DFT results

When VInO3 in P63/mmc (on the lattice of VGaO3) is calculated with LDA, the net spin moment is 0.4 Bohr magnetons per atom.